Simulation summary

According to HSE06, Ge₂MgO₇Ti [C2] has a calculated band gap of 5.29 eV.